Computed values

## rhombohedral LaCe2Cu2Al7 (space group #166)
r²SCAN results
mean Bader charge (La): 1.37 e
mean Bader charge (Ce): 1.05 e
mean Bader charge (Cu): -1.57 e
mean Bader charge (Al): -0.05 e

## monoclinic Rb2NpO2Cl4 (space group #12)
r2SCAN+U results
mean Bader charge (Rb): 0.89 e
mean Bader charge (Np): 2.73 e
mean Bader charge (O): -0.87 e
mean Bader charge (Cl): -0.69 e

## BiIrS (space group Pca21)
r²SCAN results
mean Bader charge (Bi): 0.69 e
mean Bader charge (Ir): -0.14 e
mean Bader charge (S): -0.55 e

## orthorhombic Gd2InSbO7 (space group #74)
r²SCAN results
mean Bader charge (Gd): 2.20 e
mean Bader charge (In): 1.99 e
mean Bader charge (Sb): 3.07 e
mean Bader charge (O): -1.35 e

## tetragonal La12In3Bi (space group #123)
r²SCAN results
mean Bader charge (La): 0.58 e
mean Bader charge (In): -1.76 e
mean Bader charge (Bi): -1.68 e

## rhombohedral Ba2Sc2Mg15 (space group #166)
r²SCAN results
mean Bader charge (Ba): 1.06 e
mean Bader charge (Sc): 0.70 e

## trigonal Sc2Rh3Zn (space group #164)
r²SCAN results
mean Bader charge (Sc): 1.57 e
mean Bader charge (Rh): -1.12 e
mean Bader charge (Zn): 0.21 e

## rhombohedral Li4Ho3YS8 (space group #166)
r²SCAN results
mean Bader charge (Li): 0.91 e
mean Bader charge (Ho): 1.95 e
mean Bader charge (Y): 2.02 e
mean Bader charge (S): -1.44 e